compound & system & theory & remark & result \\
\hline
*CFO → *CF + *O over Ir(111) & - & r2SCAN+rVV10//rev-vdW-DF2 & not checked against measurements & ΔE of reaction with adsorbates at infinite separation 0.01 eV \\
Al4/Co(0001) & energetically best mounded or standing shape & RPBE & - & minimum intra-cluster Al-Al bond length 2.63 angstrom; shortest bond length to surface Co 2.36 angstrom; Bader charge transfer from the cluster to the support (positive when the cluster loses electrons) 2.32 e; Hirshfeld net spin population N↑ − N↓ of the cluster 0.1 μB; adhesion energy relative to the free cluster frozen in its supported geometry (positive = bound) 7.46 eV \\